DFT results

SrV4O9 in P4/n; r²SCAN+U; √⟨u²⟩ per Cartesian component for Sr at 298 K: 0.088 Å; √⟨u²⟩ per Cartesian component for V at 298 K: 0.077 Å; √⟨u²⟩ per Cartesian component for O at 298 K: 0.100 Å